Calculated properties

crystal, case, functional, remark, half the slab's total excess 2D stress along the 5.04 Å lattice vector (tensile positive) [N/m], excess stress per surface transverse to the 5.04 Å cell edge (positive values tensile) [N/m], unsigned excess shear stress τ per film face along the cell's 5.04 Å side [N/m]
a free-standing (001) film of 4 cation layers cut from polar orthorhombic (Pca21) Hf0.5Zr0.5O2, "polar axis c, Hf and Zr in alternate planes, bare, faces named by its polarization as cut", r²SCAN+rVV10, "not checked against measurements; the film left that phase as it relaxed, and what it became depends on the search", 1.53, 4.35, 5.57